Formula & Symmetry & System & Method & Typical distance from Sb to the nearest Sb [Å] & Typical distance from Sb to the nearest Cu [Å] & Typical distance from Cu to the nearest Cu [Å] \\
\hline
copper & Fm-3m & random substitution of copper by antimony, defect-to-lattice-site ratio 2.9:100 & PBEsol & 4.01 & 2.57 & 2.49 \\